DFT results

the a-Hf0.5Ta0.5O1.93N0.21/4H-SiC interface was studied in r2SCAN with hybrid band edges (remark: a learned potential made the glass), where its valence band offset ΔE_v (positive if lower in Hf0.5Ta0.5O1.93N0.21) equals 1.37 eV.